When the (110) surface of C1 Cl1 O2 Pb1 in C2/m, monoclinic (film 4.1 angstroms in thickness) is calculated with BLYP (remark: doubtful: it includes the strain energy of another functional's geometry), the surface energy σ is 0.0 J/m2.